Compound	Space group	Method	Theoretical min. direct gap [eV]
trigonal Mo$_{2}$SSe$_{2}$Te	P3m1, no. 156	DFT (r2SCAN)	0.868